Calculated properties

Calculations on Si on Ga's site in CuAu-I ordered InGaAs2 [P-4m2] (In and Ga in alternate (001) planes (the real alloy is mostly random), charge +1, atom: As with 1 Si at 2.40 Å, 1 Ga at 2.53 Å and 2 In at 2.66 Å, 2.4 Å from the defect) with r²SCAN ΔSCF (remark: such values missed their lab check; one k-point can split like atoms by about 0.3 eV) yield an As 3d XPS chemical shift relative to the defect-free host of 0.52 eV, an initial-state As 3d binding-energy shift with respect to the pristine crystal of 0.52 eV and a final-state relaxation contribution to the As 3d BE shift from the perfect-lattice value of 0.00 eV. Calculations on a complex of an arsenic-on-silicon substitution and hydrogen in an interstitial position (As_Si–H_i) in 4H-SiC [P63mc, hexagonal] (4H polytype, charge 0, on the Si site with 4 C at 1.88 to 1.89 Å, atom: As with 1 H at 1.89 Å and 4 C at 1.93 to 1.96 Å, part of the defect) with HSE06 ΔSCF on r²SCAN geometries (remark: such values missed their lab check) yield an As 3d XPS chemical shift vs. As on the Si site (q = +1) of -0.69 eV. Calculations on interstitial H in zinc-blende AlAs [F-43m] (charge +1, atom: As with 1 H at 1.54 Å and 3 Al at 2.48 Å, 1.5 Å from the defect) with HSE06 ΔSCF on r²SCAN geometries (remark: such values missed their lab check) yield an As 3d XPS chemical shift relative to the defect-free host of 1.26 eV. Calculations on an As atom (bonded to 1 Al at 2.44 Å, 1 As at 2.49 Å, 1 Ga at 2.59 Å and 1 In at 2.70 Å; 4.8 Å from the defect's centre; 1.1 Å into the In0.5Ga0.5As from the interface) at a regular As-As bond with added H (charge +1; 1.4 Å into the In0.5Ga0.5As from the interface) in a stack of Al2O3/As-terminated In0.5Ga0.5As(001) with r²SCAN ΔSCF on HSE06 geometries (remark: atoms' shifts narrowly missed their lab check; one small model of the interface; the alloy is an ordered stand-in) yield an As 3d core-level shift relative to the same atom in the defect-free structure of 1.10 eV. With r²SCAN ΔSCF, we obtain for a complex of a boron-on-gallium substitution and a gallium monovacancy (B_Ga–V_Ga) in zinc-blende GaAs (charge -3, atom: As with 1 B at 2.13 Å and 2 Ga at 2.45 to 2.46 Å, 2.1 Å from the defect) (remark: such values missed their lab check; one k-point can split like atoms by about 0.3 eV) an As 3d XPS chemical shift relative to the defect-free host of -1.21 eV, an initial-state As 3d binding-energy shift with respect to the pristine crystal of -1.22 eV and a final-state relaxation contribution to the As 3d BE shift from the perfect-lattice value of 0.01 eV. Calculations on a complex of an arsenic-on-silicon substitution and a silicon monovacancy (As_Si–V_Si) in alpha-quartz SiO2 [P3221, trigonal] (charge -3, atom: As with 4 O at 1.61 to 1.75 Å, part of the defect) with HSE06 ΔSCF on r²SCAN geometries (remark: such values missed their lab check; an unsure alignment) yield an As 3d XPS chemical shift vs. As on the Si site (q = +1) of -4.26 eV. Calculations on an As atom (bonded to 2 Al at 2.45 Å and 2 Ga at 2.46 Å; 0.7 Å into the GaAs from the interface) in a stack of pseudomorphic AlAs/GaAs(001) with r²SCAN ΔSCF on HSE06 geometries (remark: atoms' shifts narrowly missed their lab check; one small model of the interface) yield an As 3d core-level shift with respect to the mean binding energy in the GaAs interior of -0.09 eV. Calculations on an arsenic-on-oxygen substitution (As_O) in monoclinic HfO2 (charge +1, on the O site with 3 Hf at 2.04 to 2.14 Å, atom: As with 2 O at 1.98 to 2.49 Å and 3 Hf at 2.50 to 2.61 Å, part of the defect) with PBEsol ΔSCF on r²SCAN geometries (remark: such values missed their lab check) yield an As 3d XPS chemical shift vs. As on the Hf site (q = +1) of -3.73 eV.